We ran DFT-PBEsol on LaZr2N3 in Immm and found that its E$_{form}$ is -1.7 eV/atom.
When monoclinic GaAl$_{3}$As$_{2}$P$_{2}$ in C2 is calculated with DFT-HSE06, the E$_{form}$ is -0.6 eV/atom.